Computed values

LaLi2NaP2 (space group P-3m1, #164) | AM05 | calculated E_g^dir: 1.125 eV
Cs4Ag2PBi (space group Amm2, #38) | HSE06 | calculated E_g^dir: 1.500 eV | median energy of optical transitions: 3.775 eV